DFT results

Q: What does HSE06 ΔSCF on r2SCAN+rVV10 geometries give for a C atom (in C9H24N3Zr; bonded to 3 H and N; C-N 1.44 Å; one of 2 alike) of reacted Zr(NEtMe)4 (split into C9H24N3Zr (on O and Si) and C3H8N (on Si)) on dried amorphous SiO<sub>2</sub> substrate with exposed, strained silicon sites and 1.4 × 10¹⁴ free OH groups per cm² (θ = 0.69 nm⁻²) (remark: not checked against measurements; one small patch, and a learned potential made the glass; the surface is metastable, as it has a lower form; other products may be lower)?
A: The core-level C 1s binding-energy shift (relative to C bonded to 3 H and N in gaseous Zr(NEtMe)4) is 0.16 eV.

Q: What does RPBE ΔSCF on r2SCAN+rVV10 geometries give for a C atom (bonded to 3 H and N; one of 8 alike) of intact adsorbed Zr(NMe2)4 on Ru(0001)-(1×1)-H with H in all fcc hollows (θ = 0.99 nm⁻²) (remark: not checked against measurements; partly dissociated, with a bond stretched by over 18%; a bond of the surface opens)?
A: The core-level C 1s binding-energy shift (relative to C bonded to 3 H and N in gaseous Zr(NMe2)4, after adding the adsorbate-free surface's work function) is -0.76 eV.

Q: What does PBEsol ΔSCF on r2SCAN+rVV10 geometries give for a C atom (in CH3N; bonded to 3 H and N) of the adsorbed product of the step NMe2* → NMe* + CH3* (earlier: NMe2 is adsorbed alone) on pristine Mo(110) (θ = 0.89 nm⁻²) (remark: not checked against measurements; the product may have lower forms)?
A: The core-level C 1s binding-energy shift (relative to C bonded to 3 H and N in gaseous HNMe2, after adding the adsorbate-free surface's work function) is -1.46 eV.

Q: What does HSE06 ΔSCF on r2SCAN+rVV10 geometries give for a C atom (bonded to 3 H and C; one of 3 alike) of intact adsorbed NEt3 on non-crystalline HfO<sub>2</sub> carrying 6.7 OH per nm² of surface (θ = 0.84 nm⁻²) (remark: not checked against measurements; one small patch, and a learned potential made the glass)?
A: The core-level C 1s binding-energy shift (relative to C bonded to 3 H and C in gaseous NEt3) is -0.72 eV.